Computed values

DFT (PBEsol) predicts that a (110)-cut slab of GaP (slab thickness of about 10 Å) has an ionization potential (IP) of 5.32 eV.
PBE+D3(BJ) predicts that a 2D sheet of ZrS$_{2}$ (No. 194) (thickness of 2 layers) has a mean NN distance of 2.575 Å, a separation of the outermost nuclei along the surface normal of 9.183 Å and a mean layer spacing of 6.037 Å.
WC gives a (1 1 0)-oriented surface of sphalerite ZnTe (slab thickness = 10.9 Å) an electron affinity of 3.61 eV. Experimentally, ZnTe (cubic, F-43m) has an electron affinity of 3.5 eV.
DFT (PBE) gives the neutral V$_{N}$ defect (site 4 of 4) in WMoN$_{2}$ (No. 156) (biaxial ε$_{∥}$ = -2% on (0001), 32 atoms/cell) an average outward relaxation of the first-neighbor shell around the defect of -0.019 Å and a maximum host-atom displacement of 0.058 Å.
DFT (r2SCAN) predicts that the Ge$_{Al}$ defect in zinc blende AlP (1/16 substitution) (remark: doubtful: the moment doesn't fit the electron count, so bands are partly filled on this k-mesh) has a total magnetic moment per cell of 0.704 Bohr magnetons and a largest on-site spin moment of 0.086 Bohr magnetons.
DFT-LDA predicts that NbMoN$_{2}$ (No. 187) has a density of states N(E) averaged over approximately E$_{F}$ ± 0.4 eV of 0.564 states/eV per atom.
DFT (PBE) predicts that a (0 1 0)-oriented surface of TiMo$_{2}$ (No. 69) (slab thickness = 9.1 Å) has an E$_{surf}$ of 2.36 J m-2.
PET-OMAD-S+D3(BJ) (machine-learned potential) predicts that Sn$_{2}$S$_{3}$Se (No. 166) has an enthalpy of formation of -0.53 eV per atom.
SCAN gives cubic SrTiO$_{3}$ (No. 221) a theoretical largest eigenvalue gap in the neighborhood of the Fermi level of 2.242 eV and a theoretical E$_{LUMO}$ − E$_{HOMO}$ of 2.242 eV. Measurements on it find a band gap of 3.2 eV (bulk).
SevenNet-l3i5 (machine-learned potential) gives the neutral H$_{i}$ defect in Zr (No. 225) (27-atom host supercell, chemical potentials taken from the elemental phases) a formation enthalpy of -0.35 eV.
HSE06@PBE gives the C$_{N}$ defect (next to 3 Ge) in Hf$_{3}$Ge$_{3}$N$_{8}$ (No. 146) (1/16 substitution) a theoretical largest eigenvalue gap in the neighborhood of the Fermi level of 2.104 eV, a theoretical E$_{LUMO}$ − E$_{HOMO}$ of 2.104 eV, a total magnetic moment per cell of 1 Bohr magnetons and a largest on-site spin moment of 0.258 Bohr magnetons.
optB88-vdW predicts that AlBN$_{2}$ (No. 8) (remark: doubtful: it includes the strain energy of another functional's geometry) has an enthalpy of formation of -1.26 eV per atom.